When lead ferrocyanide (Pb₂Fe(CN)₆) in No. 147 is calculated with r2SCAN+rVV10, the 15 component of the elastic stiffness tensor in Voigt notation is -3.5 GPa.
We ran r2SCAN meta-GGA on lead dioxide (PbO₂) in No. 87 and found that its 16 component of the elastic stiffness tensor in Voigt notation is -2.7 GPa.